Computed values

r2SCAN gives the Ta4CN (010) surface [C2/m] (9.3 Å thick film) a work function of 3.7 eV.

LDA gives a sheet of TeS2 [C2] (1 layer) a computed energy band gap of 1.7 eV.

PBEsol+DMFT predicts that Zn substituting for Fe in Mo2FeB2 [P4/mbm] (1 in 6) has a largest screened d-shell local moment in the paramagnetic phase of 1.493 Bohr magnetons and a maximum short-time (τ = 0) d-shell moment of 2.149 Bohr magnetons.

PET-OMAD-S (machine-learned potential) predicts that a neutral interstitial B atom in Ti3ZnCN [P-3m1] (48-atom supercell, elemental reference states) has an E_form of -0.4 eV.

r2SCAN gives SnPtO4 [I41md] a computed smallest direct gap of 1.293 eV.

mBEEF gives the CaHfV2O8 (100) surface [I-4m2] (10.5 Å thick film) an electron affinity (EA) of 5.0 eV.

r2SCAN gives FeNi5 [P2/m] a net magnetic moment μ of 1.1 μ_B/atom.

HSE06@PBE gives a sheet of Sn2PtS6 [C2/m] (1 layer) a computed energy band gap of 2.3 eV.

HSE06+D3 gives a two-dimensional (2D) nanosheet of indium monosulfide (InS) [R-3m] (thickness of 2 layers) an average nearest-neighbor distance ⟨dNN⟩ of 2.518 Å, a thickness t measured between outermost atomic centres of 13.43 Å and a mean interlayer distance of 8.328 Å.

PBEsol predicts that TaRuCoPt [Pmmm] has a unit cell dimension a of 3.724 Å, a length of lattice vector b of 3.765 Å and a c of 3.920 Å.

r2SCAN predicts that the (0001) surface of VMo6 [R-3m] (18.8 Å film) has an average nearest-neighbor distance ⟨dNN⟩ of 2.604 Å, a film thickness (nucleus to nucleus) of 17.48 Å and a shortest interatomic distance of 2.383 Å.

SOGGA predicts that Hf3Zr4VN8 [R-3m] has a mean density of states in a window of roughly ±0.4 eV centred on EF of 0.331 states/eV per atom, a spin polarisation of the electronic states near the Fermi level of 2.29 % and a largest local magnetic moment (spin contribution) of 1.444 Bohr magnetons.

PBEsol gives ordered GeTe1.5S0.5 [C2] a volume per atom of 30 Å³ per atom.

r2SCAN predicts that the VIrCuGa (110) surface [F-43m] (18.9 Å thick film) has a mean density of states in a window of roughly ±0.2 eV centred on EF of 0.410 states/eV per atom.

PBEsol predicts that the Fe3PtNi2 (100) surface [Cmmm] (3.6 Å thick film) has a mean density of states in a window of roughly ±0.2 eV centred on EF of 0.945 states/eV per atom, a spin polarisation of the electronic states near the Fermi level of -61.66 % and a largest local magnetic moment (spin contribution) of 2.959 Bohr magnetons.

SevenNet-l3i5 (machine-learned potential) predicts that Lu2Cu2Co2As3P [C2] has a volume per atom of 16 Å³ per atom.